Computed values

GGA-PBEsol run on orthorhombic Hf2ZrAl (Pmm2), point defect Ti_Al, with 25% titanium finished: density of states within about 0.4 eV of the Fermi level = 0.977 states/eV per atom
GGA-PBEsol run on full-Heusler MnNi2Al, point defect Cr_Mn, with 25% chromium finished: density of states within about 0.4 eV of the Fermi level = 0.781 states/eV per atom, spin polarisation near the Fermi level = -11.84 %, net spin moment of the cell = 14.75 μB, largest spin moment on one atom = 3.132 μB
GGA-PBE run on NbSiAs (P4/nmm), Al substituting for As, 1 in 8 finished: density of states within about 0.4 eV of the Fermi level = 0.266 states/eV per atom
r²SCAN run on rhombohedral Zr2Ti2CN3 (R3m), neutral point defect Vac_N (next to 3 Ti and 3 Zr), 32-atom simulation cell finished: density of states within about 0.4 eV of the Fermi level = 0.336 states/eV per atom